DFT results

According to r2SCAN+rVV10, Ag(111) (Fm-3m) deposited on Ti₂AlC(0001) (P6₃/mmc) has a work of separation (WoS) of 3.29 J/m^2, a smallest cross-interface atomic separation of 2.62 angstrom and a contact potential difference Φ(Ag) − Φ(Ti₂AlC) of -0.36 eV.
At the r2SCAN with HSE06 band edges level, Ru₂Si on a CdSe(0001) substrate (remark: this method failed a lab check: a barrier's change between two contacts on one III–V crystal; this method failed a lab check: a barrier's change between two nitrides or other such compounds on Si or Ge) shows an n-type Schottky barrier of -0.37 eV and a p-type Schottky barrier of 1.79 eV.
According to r2SCAN+rVV10, ZnTe(110) (F-43m) deposited on AgAlSe₂(101) (I-42d) has a work of separation (WoS) of 0.26 J/m^2, a smallest cross-interface atomic separation of 2.45 angstrom and an interface dipole Δ of -0.37 eV.
At the r2SCAN+rVV10 with HSE06 band edges level, AlInAs₂(100) (P-4m2) [zincblende (110)]/CdS(110) (F-43m) (remark: not checked against measurements) shows a hole barrier from AlInAs₂ into CdS of 1.39 eV and an electron barrier from CdS into AlInAs₂ of 0.68 eV.
According to r2SCAN with HSE06 band edges, La on a BAs(001) substrate (remark: this method failed a lab check: a barrier's change between two contacts on one III–V crystal; this method failed a lab check: a barrier's change between two nitrides or other such compounds on Si or Ge) has an n-type Schottky barrier of 1.17 eV and a p-type Schottky barrier of 0.59 eV.
At the r2SCAN+rVV10 level, I41/amd Mo2N(001) on F-43m NbFeSb(100) (remark: this method failed a lab check: work of separation) shows a work of separation (WoS) of 3.15 J/m^2.
According to r2SCAN+rVV10 with HSE06 band edges, F-43m BN(110) on Fm-3m SrS(100) has a hole barrier from BN into SrS of -2.62 eV and an electron barrier from SrS into BN of -0.25 eV.
At the r2SCAN with HSE06 band edges level, crystalline Cu3Al on amorphous ZrO2 (remark: a learned potential made the glass; doubtful) shows a p-type Schottky barrier of 4.00 eV.
According to r2SCAN+rVV10 with HSE06 band edges, Te₂O₅(001) (P2₁)/NiWO₄(120) (P2/c) has a hole barrier from Te₂O₅ into NiWO₄ of -0.53 eV and an electron barrier from NiWO₄ into Te₂O₅ of -1.08 eV.
At the r2SCAN+rVV10 level, LiGa(110) (Fd-3m) deposited on Ca₂Si(011) (Pnma) (remark: this method failed a lab check: work of separation) shows a work of separation (WoS) of 1.31 J/m^2.
According to r2SCAN+rVV10, P-4m2 Ga2AsP(100) [zincblende (110)] on P-4m2 Si3Ge(112) [diamond structure (110)], fit 2 (remark: not checked against measurements) has a hole barrier from Ga₂AsP into Si₃Ge of -0.30 eV and an electron barrier from Si₃Ge into Ga₂AsP of 0.63 eV.
According to a dielectric-dependent hybrid+SOC, PbHfO3/Ba0.5Pb0.5Sn0.5Ti0.5O3 on PbHfO3(001) (remark: this method failed a lab check: barrier for electrons) has an electron barrier from PbHfO₃ into Ba₀.₅Pb₀.₅Sn₀.₅Ti₀.₅O₃ of -0.093 eV.
According to DFT-r2SCAN, crystalline Nb on an a-HfO₂ substrate, with 7 O/nm² at the interface (remark: a learned potential made the glass; this method failed its lab check) has an effective work function of 4.160 eV.
At the r2SCAN+rVV10 level, AgCuS(001) (Cmcm) deposited on HfSe₂(0001) (P-3m1) shows a work of separation (WoS) of 0.52 J/m^2, a smallest cross-interface atomic separation of 2.60 angstrom and an interface dipole Δ of 0.06 eV.
According to r2SCAN+rVV10, MnPt(001) (P4/mmm) deposited on Mg₃NF₃(100) (Pm-3m) has a smallest cross-interface atomic separation of 2.22 angstrom and an interface dipole Δ of 1.75 eV.
According to HSE06+SOC, the GaSb/Hg₀.₄₃₇₅Mg₀.₅₆₂₅Se₀.₈₁₂₅Te₀.₁₈₇₅ heterojunction grown on GaSb(110) has a hole barrier from GaSb into Hg₀.₄₃₇₅Mg₀.₅₆₂₅Se₀.₈₁₂₅Te₀.₁₈₇₅ of 1.292 eV, a calculated band gap of GaSb of 0.593 eV and a calculated band gap of Hg₀.₄₃₇₅Mg₀.₅₆₂₅Se₀.₈₁₂₅Te₀.₁₈₇₅ of 1.411 eV.